Calculated properties

PbSi5C6(10-10) surface (space group P31m, No. 157), thickness t = 14.4 Å by HSE06@PBE => electron affinity 3.99 eV